Calculations on ZrSi2N4 (P21/m) with r²SCAN yield an average nearest-neighbor distance at the 4-coordinate Zr site of 2.057 Å.

With PBE, we obtain for Ge4Si3Zr (Pm, no. 6) an average nearest-neighbor distance at the 4-coordinate Zr site of 2.807 Å.

With PBEsol, we obtain for HfO6Zr2 (C2, no. 5) an average nearest-neighbor distance at the 4-coordinate Zr site of 1.957 Å.

With r²SCAN, we obtain for N2OSiZr (Cc, no. 9) an average nearest-neighbor distance at the 4-coordinate Zr site of 2.078 Å.